Simulation summary

Calculations on a Ga atom (bonded to 4 O; 3.68 Å from the defect) at interstitial H (charge -1; as H on metal; nearest metals In at 1.8 Å, In at 2.0 Å, In at 3.3 Å, Zn at 3.4 Å and Ga at 3.4 Å) in amorphous InGaZnO4 of low density (5.53 g/cm³) with DFT-r2SCAN (remark: such values missed their lab check; a learned potential made the glass; usually not the lowest form at this charge) yield a ⁷¹Ga QCC (C_Q) of 12.2 MHz and a quadrupolar asymmetry of 0.83.
Calculations on the Mg-F pair (Mg$_{Si}$–F$_{O}$) in α-quartz O$_2$Si (in the q = -1 charge state) with DFT-r2SCAN (remark: such values missed their lab check) yield a Si 2p XPS binding energy shift from the pristine host (initial-state approximation, one atom 3.3 Å away from the defect center) of -1.80 eV, an O 1s XPS binding energy shift from the pristine host (initial-state approximation, one atom 3.4 Å away from the defect center) of -0.64 eV, an initial-state Si 2p core-level binding-energy shift relative to the perfect crystal, averaged over 2 atoms 3.5 Å from the defect center of -1.77 eV, an O 1s XPS binding energy shift from the pristine host (initial-state approximation, one atom 3.5 Å away from the defect center) of -0.23 eV, an initial-state O 1s core-level binding-energy shift relative to the perfect crystal (single atom 3.8 Å from the defect center, lower value of the 2 inequivalent sites at that distance) of -1.12 eV and an initial-state O 1s core-level shift (CLS, binding-energy scale) from pristine bulk for one atom in the shell 3.8 Å from the defect center, higher in value of the shell's 2 site classes of -0.58 eV.
With r2SCAN on r2SCAN+rVV10 geometries, we obtain for an N atom (bonded to 2 C and Hf; one of 2 alike) of intact adsorbed Hf(NMe2)4 on bare monoclinic HfO2(-111) (coverage 0.76 per nm²) a N Bader charge (ground state) of -1.28 e, a Bader charge of N with the core hole (hole charge included) of -1.20 e, a Bader electrons gained by the adsorbate upon core-hole creation (overestimates the charge transfer) of 0.17 and a max–min spread in initial-state N 1s chemical shifts among like atoms of 0.26 eV.
Calculations on the vapor-phase elimination of atomic Cl from SnH$_3$Cl to give SnH$_3$ with r2SCAN-D4//ωB97X-D3(BJ) (remark: not checked against measurements) yield a BDE(0 K) of 3.91 eV.
With DFT-r2SCAN, we obtain for bcc Mo Σ17 (1 $\bar{5}$ 5)/($\bar{7}$ $\bar{1}$ 1) asymmetric grain boundary (61.9°) with interstitial O (rank 32 among 60 sites, lowest MLIP energy first, solute density 0.71 nm⁻²) a smallest distance between an oxygen atom and any molybdenum atom of 2.01 Å, a Bader charge of the O solute of -1.29 e and a Voronoi atomic volume at the oxygen solute of 9.7 Å3.
With optB88-vdW//rev-vdW-DF2, we obtain for the surface reaction cyclo[C(CH$_2$CH$_3$)(O)CHCHCHCH](ads) → EtCp(ads) + O(ads) on Ru(10$\bar{1}$5) (remark: the same calculation in rev-vdW-DF2 missed its lab check) an energy barrier for the surface reaction from the adsorbed initial state of 0.14 eV.
Calculations on the F-vacancy pair (F$_{i}$–Vac$_{Si}$) in diamond cubic Si (No. 227) (charge +1, atom: Si with 1 F at 1.66 Å and 3 Si at 2.33 to 2.36 Å, 1.7 Å from the defect) with PBEsol ΔSCF on r2SCAN geometries (remark: such values missed their lab check; one k-point can split like atoms by about 0.3 eV; the frozen core may make Si's shifts 10 to 20% too large) yield a ΔBE(Si 2p) vs. defect-free bulk of 1.11 eV.
Calculations on the reaction RuCl(CO)* → RuCl* + CO* on Al-terminated RuAl(100) precovered with 5.6 I per nm² (1.07 nm² cell) with r2SCAN+rVV10//rev-vdW-DF2 (remark: the same calculation in rev-vdW-DF2 missed its lab check on clean surfaces' barriers; the barrier may be too high, as the path starts above the reactants' lowest state; the saddle has no imaginary mode on a rigid slab; the surface itself rearranges) yield an energy barrier for the surface reaction from the adsorbed initial state of 1.88 eV and a transition-state energy relative to that on the clean surface, both referenced to the gas phase of 0.78 eV.
With transition-state theory on optB88-vdW//r2SCAN+rVV10, we obtain for tetrakis(dimethylamido)hafnium adsorbed on a full inhibitor layer of acetylacetone (enol) (bound by Hacac + OH* → C5H7O2* + H2O; 3.0 per nm²) on hydroxylated ZrO$_2$($\bar{1}$11) in the monoclinic phase, with 4.5 bridging OH/nm² (1.33 nm² supercell) (remark: not checked against measurements; with estimated vibrations) a 150 °C rate constant for desorption as the intact molecule, as log10(k/s⁻¹) of 11.0 and a 250 °C rate constant for desorption as the intact molecule, as log10(k/s⁻¹) of 12.6.